{"compound": "rhombohedral NaBiTe2", "space_group": "R3m", "method": "PET-OMat-S (machine-learned potential)", "remark": "doubtful: it relaxed to a cell whose proportions differ from the given one's by over 8%", "c44 [GPa]": 4.59, "Poisson's ratio (Voigt–Reuss–Hill average)": 0.412, "longitudinal wave velocity of the polycrystalline aggregate [km s⁻¹]": 2.047, "polycrystalline transverse sound velocity [km s⁻¹]": 0.790, "Debye temperature from elastic constants [K]": 75.70}
{"compound": "Cd4Hg2SSe5", "space_group": "P3m1", "method": "PBE", "remark": "doubtful", "c44 [GPa]": 11.65, "Poisson's ratio (Voigt–Reuss–Hill average)": 0.367, "longitudinal wave velocity of the polycrystalline aggregate [km s⁻¹]": 3.232, "polycrystalline transverse sound velocity [km s⁻¹]": 1.481, "Debye temperature from elastic constants [K]": 161.1}
{"compound": "rhombohedral Bi2Sb2S3Se3", "space_group": "R3m", "method": "PET-OMat-S+D3(BJ) (machine-learned potential)", "c44 [GPa]": 18.52, "Poisson's ratio (Voigt–Reuss–Hill average)": 0.285}
{"compound": "trigonal GaInAl2O6", "space_group": "P-3m1", "method": "MACE-MPA-0 (machine-learned potential)", "c44 [GPa]": 118.6, "Poisson's ratio (Voigt–Reuss–Hill average)": 0.295, "longitudinal wave velocity of the polycrystalline aggregate [km s⁻¹]": 7.625, "polycrystalline transverse sound velocity [km s⁻¹]": 4.114, "Debye temperature from elastic constants [K]": 623.6}